First-principles data

PBEsol run on cubic NaBaHgBi (space group #216), +1.5% biaxial strain in the (111) plane finished: energy relative to the unstrained cell = 1.722 meV/atom, mean in-plane stress, positive in tension = 0.651 GPa
SevenNet-0 (machine-learned potential) run on tetragonal TiNb₂WCo₂ (space group #107), +3% biaxial strain in the (001) plane finished: energy relative to the unstrained cell = 10.64 meV/atom, mean in-plane stress, positive in tension = 3.905 GPa
PET-OMat-S (machine-learned potential) run on tetragonal YbMn₂Ge₂ (space group #139), +1.6% biaxial strain in the (001) plane, other dimensions held (remark: not the ground state) finished: energy relative to the unstrained cell = 6.310 meV/atom, mean in-plane stress, positive in tension = 3.661 GPa
rev-vdW-DF2 run on montroydite (mercuric oxide), -1.5% uniaxial strain along [100] finished: energy relative to the unstrained cell = 0.990 meV/atom, uniaxial stress, positive in tension = -1.241 GPa
SevenNet-l3i5 (machine-learned potential) run on orthorhombic Th₄N₂Bi₂SO (space group #21), +1.5% biaxial strain in the (100) plane finished: energy relative to the unstrained cell = 4.697 meV/atom, mean in-plane stress, positive in tension = 2.139 GPa
PBEsol run on trigonal CaPdPO₆ (space group #149), -3.6% biaxial strain in the (0001) plane, other dimensions held finished: energy relative to the unstrained cell = 41.24 meV/atom, mean in-plane stress, positive in tension = -17.48 GPa
AM05 run on tetragonal digallium pentatelluride (Ga₂Te₅) (space group #87), +3.38% shear strain between [001] and [100] finished: energy relative to the unstrained cell = 1.904 meV/atom, shear stress = 0.587 GPa
PET-MAD-S 1.6 (machine-learned potential) run on monoclinic ordered ZnSn₀.₇₅Si₀.₂₅P₂ (space group #5), -1.2% biaxial strain in the (001) plane finished: energy relative to the unstrained cell = 2.962 meV/atom, mean in-plane stress, positive in tension = -1.847 GPa
PBEsol run on hexagonal Zn₄AlGaO₇ (space group #194), -3% biaxial strain in the (0001) plane finished: energy relative to the unstrained cell = 21.08 meV/atom, mean in-plane stress, positive in tension = -10.40 GPa
r2SCAN run on tetragonal Cs₂KSnOF₅ (space group #107), -1.6% uniaxial strain along [110] finished: energy relative to the unstrained cell = 1.342 meV/atom, uniaxial stress, positive in tension = -1.167 GPa
MACE-MPA-0 (machine-learned potential) run on tetragonal indium bismuthide (InBi) (space group #129), +2% uniaxial strain along [110] finished: energy relative to the unstrained cell = 0.901 meV/atom, uniaxial stress, positive in tension = 0.460 GPa
MACE-MPA-0 (machine-learned potential) run on cubic TiCo (space group #221), +2% biaxial strain in the (110) plane, other dimensions held finished: energy relative to the unstrained cell = 11.34 meV/atom, mean in-plane stress, positive in tension = 6.566 GPa
EAM (force field) run on Ag6Cu (space group C2/m), +5.4% shear strain between [100] and [010] finished: energy relative to the unstrained cell = 7.047 meV/atom, shear stress = 2.606 GPa
MACE-MPA-0+D3(BJ) (machine-learned potential) run on rhombohedral CaZnAsI (space group #166), +5.4% shear strain between [1-100] and [0001] finished: energy relative to the unstrained cell = 1.670 meV/atom, shear stress = 0.253 GPa
PET-OMat-S (machine-learned potential) run on tetragonal Rb₃RhO₄ (space group #139), -2% uniaxial strain along [100] finished: energy relative to the unstrained cell = 1.602 meV/atom, uniaxial stress, positive in tension = -1.234 GPa
MEAM (force field) run on Mn3Fe3Co2Ni2 (space group P4mm), -0.75% biaxial strain in the (001) plane finished: energy relative to the unstrained cell = 0.809 meV/atom, mean in-plane stress, positive in tension = -1.499 GPa
SevenNet-l3i5 (machine-learned potential) run on tetragonal CuZr₂Sb₃ (space group #115), +2% biaxial strain in the (001) plane, other dimensions held finished: energy relative to the unstrained cell = 8.422 meV/atom, mean in-plane stress, positive in tension = 2.742 GPa
MACE-MPA-0+D3(BJ) (machine-learned potential) run on rhombohedral La₄Ti₃O₁₂ (space group #148), +1.8% shear strain between [11-20] and [1-100] finished: energy relative to the unstrained cell = 1.061 meV/atom, shear stress = 1.543 GPa
PBEsol run on LaY2O4 (space group Cmcm), +1.5% biaxial strain in the (001) plane finished: energy relative to the unstrained cell = 5.519 meV/atom, mean in-plane stress, positive in tension = 4.042 GPa
PET-MAD-S 1.6 (machine-learned potential) run on monoclinic ordered Cd₀.₅Hg₀.₂₅Zn₀.₂₅Te (space group #8), +4.5% shear strain between [001] and [010] finished: energy relative to the unstrained cell = 3.347 meV/atom, shear stress = 0.746 GPa
PET-OMAD-S (machine-learned potential) run on β-Y₂NCl₃, +1.2% uniaxial strain along [010] finished: energy relative to the unstrained cell = 0.852 meV/atom, uniaxial stress, positive in tension = 1.013 GPa
MACE-MPA-0 (machine-learned potential) run on orthorhombic VW₂Si₆ (space group #71), +0.8% uniaxial strain along [100] finished: energy relative to the unstrained cell = 1.018 meV/atom, uniaxial stress, positive in tension = 3.001 GPa
EAM (force field) run on orthorhombic CoPdNi (space group #44), -0.8% biaxial strain in the (001) plane finished: energy relative to the unstrained cell = 1.170 meV/atom, mean in-plane stress, positive in tension = -1.879 GPa
SevenNet-l3i5+D3(BJ) (machine-learned potential) run on monoclinic ordered Al₀.₅Ga₀.₅Te (space group #8), -3% biaxial strain in the (001) plane finished: energy relative to the unstrained cell = 13.70 meV/atom, mean in-plane stress, positive in tension = -2.366 GPa